Simulation summary

1. Ba2 H2 Lu1 O4 Sc1 (I4/mmm, no. 139): r²SCAN net magnetic moment μ 0.0 μB per atom
2. F5 In1 Sn1 (P2/c, no. 13): r²SCAN net magnetic moment μ 0.0 μB per atom
3. Ni4 Sb2 Sc1 (P4_2/mnm, no. 136): GGA-PBEsol net magnetic moment μ 0.0 μB per atom
4. ordered Ge0.1Si0.9 (I-4, no. 82): HSE net magnetic moment μ 0.0 μB per atom
5. Sr2VO4 (I4/mmm): r2SCAN+U net magnetic moment μ 0.0 μB per atom
6. O12 Sb5 Y3 (I-43m, no. 217): r²SCAN net magnetic moment μ 0.0 μB per atom
7. Au1 Li1 Si1 (F-43m, no. 216): r²SCAN net magnetic moment μ 0.0 μB per atom
8. Bi1 Pt5 Sn1 (I4/mmm, no. 139): r²SCAN net magnetic moment μ 0.0 μB per atom
9. Bi3 La5 Ni1 (P-62m, no. 189): r²SCAN net magnetic moment μ 0.0 μB per atom
10. CuMnAsO4 (Cmcm): r2SCAN+U net magnetic moment μ 0.0 μB per atom
11. Ge2 P1 S1 Zr2 (P4mm, no. 99): r²SCAN net magnetic moment μ 0.0 μB per atom
12. Ca2SnGeN4 (I-4): GGA-PBEsol net magnetic moment μ 0.0 μB per atom
13. beta-barium tetraborate: r²SCAN net magnetic moment μ 0.0 μB per atom
14. CsGaH2 (Cmcm): r²SCAN net magnetic moment μ 0.0 μB per atom
15. Cd5 Hg2 Se6 Te3 Zn2 (P1, no. 1): r2SCAN+rVV10 net magnetic moment μ 0.0 μB per atom
16. Hf20 Se12 Sr1 (R-3m, no. 166): r²SCAN net magnetic moment μ 0.0 μB per atom